DFT results

Li3Al2, (10-11) film, about 11 Å thick ({411} on the underlying cubic axes) by PBE+D3 → work function 3.3 eV
rock-salt AgCl(110) surface (No. 225), film thickness 21.2 Å by PBEsol → ionization energy 5.5 eV; vs measured: AgCl (Fm-3m): ionisation energy 6 eV (photoemission threshold)
TiSi(010) surface (No. 65), film thickness 8.4 Å by PBE → surface energy 1.2 J/m²
GeBi2Te4, neutral Ge-on-Bi antisite (site 1 of 2) in a sheet, 28-atom cell by PBEsol (remark: doubtful) → net spin moment of the cell 0.277 μB, largest spin moment on one atom 0.019 μB